Computed values

BLYP+D3(BJ) run on (100)-oriented ordered ZnSe0.8Te0.2 surface in I-4m2, thickness t = 8.1 Å finished: surface energy γ = 0.7 J/m²
GGA-PBE run on (110)-oriented body-centered cubic niobium surface, thickness t = 11.7 Å finished: surface energy γ = 2.1 J/m² [measured: Nb (Im-3m): mean surface energy 2.1 J/m² (high temperature, near melting point)]
optB88-vdW run on (001)-oriented wolframite indium tantalate surface in P2/c, thickness t = 7.8 Å (remark: doubtful: it includes the strain energy of another functional's geometry) finished: surface energy γ = 1.7 J/m²
PET-OMat-S (machine-learned potential) run on lithium iron(III) oxide (LiFeO2) in R-3m, (11-20) slab, thickness t = 8.4 Å finished: surface energy γ = 1.5 J/m²
GGA-PBEsol run on (11-20)-oriented Ca2SbCl surface in P3m1, thickness t = 6.9 Å finished: surface energy γ = 0.5 J/m²
PET-MAD-S 1.6 (machine-learned potential) run on (100)-oriented FeB-type titanium monosilicide surface, thickness t = 13.1 Å finished: surface energy γ = 2.7 J/m²
PET-OMAD-S (machine-learned potential) run on CdZnTe2 in P3m1, (11-20) surface, 8.8 Å film finished: surface energy γ = 0.2 J/m²
SevenNet-l3i5 (machine-learned potential) run on (100)-oriented ordered AgAl0.5Ga0.5AsI surface in C2, thickness t = 6.1 Å finished: surface energy γ = 0.2 J/m²